Computed values

Compound; Symmetry; System; Theory; Remark; Result
ordered ZrBr₀.₅Cl₂.₅; Amm2; Br-site Te, on 1 of 4 sublattice sites; MS1; doubtful: it includes the strain energy of another functional's geometry; substitution energy E_sub 0.98 eV
BiSn₂Zn; R3m; -; sX-LDA; -; theoretical band-gap energy 0.00 eV
6H-BaFeO₃; P6₃/mmc; -; r2SCAN meta-GGA; -; "lattice parameter a 5.625 Å; unit-cell parameter c 13.66 Å"
BNbPt; Cmcm; neutral B vacancy, 30-atom simulation cell; r2SCAN meta-GGA; -; mean density of states in a window of roughly ±0.4 eV centred on EF 0.429 states/eV per atom
Cu₂GaPt₅; Pbam; (100) surface, 8.1 Å thick; HISS; -; mean density of states in a window of roughly ±0.2 eV centred on EF 0.506 states/eV per atom
PtSe2; R-3m; Bi substituting for Pt, 1 in 8; PET-OMat-S (machine-learned potential); doubtful: it includes the strain energy of another functional's geometry; substitution energy E_sub 1.23 eV
HfSnS3Se; P-1; Cl substituting for Se, 1 in 4; r2SCAN+D3(BJ)-ATM; -; substitution energy E_sub -0.44 eV
Cd₅S₃Se₃Zn; Pm; -; PET-MAD-S 1.6 (machine-learned potential); -; formation enthalpy -0.81 eV/atom
ordered GeSe₀.₅Te₀.₅; -; two-dimensional crystal; DFT-LDA; doubtful; VBM depth below vacuum 4.24 eV
AgAl3In2Se8; P-4; -; r2SCAN meta-GGA; -; bulk modulus B 34 GPa
AgPd₆Pt; P4/mmm; Pt-site Fe, on 1 of 4 sublattice sites; r2SCAN meta-GGA; -; "mean density of states in a window of roughly ±0.4 eV centred on EF 1.066 states/eV per atom; spin polarization near EF -27.06 %; total magnetization of the cell 12.07 μB; largest local spin magnetic moment μ_spin 3.647 μB"
Ti3Mo13; Amm2; V substituting for Mo (site 6 of 7), 1 in 26; HSE06 hybrid DFT; -; mean density of states in a window of roughly ±0.4 eV centred on EF 0.546 states/eV per atom
FPRuSr; P4/nmm; -; PET-MAD-S 1.6 (machine-learned potential); -; bulk modulus B 84 GPa
LaNa₂S₄Sb; P2/m; -; HSEsol; -; bulk modulus B 45 GPa
C₉LaW₈; R3m; distant dopant pair; PET-MAD-S 1.6 (machine-learned potential); -; pair interaction energy E_int (negative values indicate attraction) 0.058 eV
CoNi6Ge4; P3m1; neutral Ge vacancy (next to 8 Ni), 33-atom cell, from the pure elements; r2SCAN meta-GGA; -; formation energy E_f 2.58 eV
Cd3Zn3S4Se2; Cm; -; PET-OMat-S (machine-learned potential); -; cell volume per atom 24.1 Å3/atom
GaInZn; C2/m; (001) surface, 6.0 Å thick; MVS; doubtful: the run may have ended in a false, metastable or unconverged electronic or spin state; mean density of states in a window of roughly ±0.2 eV centred on EF 0.389 states/eV per atom
AgFe₂Pd₈; -; thin film exposing the (100) face, approximately 13 Å thick, indexed in the ordered unit cell, with Ni on the outermost Fe sites; HSE06 hybrid DFT; -; theoretical band-gap energy 0.00 eV
AgAlHg₂Se₄; I-42m; (100) surface, 9.0 Å thick; GGA-PBEsol; -; theoretical band-gap energy 1.24 eV
BrCl₃CuFe; P1; -; HSEsol; -; "theoretical largest eigenvalue gap in the neighborhood of the Fermi level 2.186 eV; theoretical E_LUMO − E_HOMO 2.186 eV; largest local spin magnetic moment μ_spin 3.947 μB"
Sc3HfSn2C2; P3m1; (11-20) surface, 6.7 Å film; GGA-PBEsol; -; E_vac − EF 3.00 eV
tetragonal triuranium silicide; -; (101) surface, 7.3 Å thick; MS-B86bl; -; mean density of states in a window of roughly ±0.2 eV centred on EF 2.824 states/eV per atom
In3GaSe3S; Pmc21; -; r2SCAN+D4; -; conduction-band effective mass 0.14 m₀